formula & space group & case & theory & remark & result \\
\hline
sapphire (Al$_2$O$_3$) & - & arsenic substituting for aluminum, q = -2, with off-site relaxation of the arsenic atom & r2SCAN & - & interatomic distance from As to each of its 3 nearest O among the neighbours of As and of its original site 2.00 Å; k$_{stretch}$(As–O) for the 3 nearest O neighbouring As or its starting site 6.9 eV/Å²; distance r(As–O) to the 4th–6th closest O (counting the neighbours of As and those of its starting position) 2.80 Å; As–O stretching force constant for the 4th to 6th nearest O among the neighbors of As and of its initial site 1.7 eV/Å² \\
ZnInGaO$_4$ & R3m & arsenic substituting for gallium, ordered structure, +2 charge state & PBEsol & its small supercell probably lowers the symmetry & As-O bond length (3 nearest O atoms) 1.78 Å; radial force constant k$_r$ between As and each of its 3 nearest O neighbours 14.3 eV/Å²; distance between As and its 4th closest O neighbour 1.84 Å; As–O stretching force constant for the 4th nearest O atom 8.1 eV/Å²; distance between As and its 5th closest O neighbour 1.86 Å; As–O stretching force constant for the 5th nearest O atom 7.3 eV/Å² \\
β-Ga2O3 & C2/m & As on Ga's site, octahedral Ga site, charge +2 & PBEsol & - & As-O bond length (2 nearest O atoms) 1.84 Å; radial force constant k$_r$ between As and each of its 2 nearest O neighbours 8.7 eV/Å²; As–O distance (3rd nearest O atom) 1.85 Å; spring constant for stretching between arsenic and the 3rd closest oxygen atom 7.6 eV/Å²; distance between As and its 4th closest O neighbour 1.89 Å; As–O stretching force constant for the 4th nearest O atom 6.0 eV/Å² \\
monoclinic HfO2 & P21/c & As on Hf's site, charge -1 & PBEsol & - & distance between As and its 4th closest O neighbour 2.49 Å; As–O stretching force constant for the 4th nearest O atom -1.5 eV/Å²; distance between As and its 5th closest O neighbour 2.49 Å; As–O stretching force constant for the 5th nearest O atom -0.9 eV/Å²; distance between As and its 6th closest O neighbour 2.49 Å; As–O stretching force constant for the 6th nearest O atom -1.2 eV/Å² \\
rock-salt MgO & - & arsenic substituting for magnesium, charge state +1 & r2SCAN & - & As-O bond length (6 nearest O atoms) 2.14 Å; radial force constant k$_r$ between As and each of its 6 nearest O neighbours 0.8 eV/Å² \\